DFT results

Calculations on Pd_Ni in NiRhScZn in F-43m, no. 216 (1 out of 8) with HSE06 yield a ΔE_sub of -1.0 eV.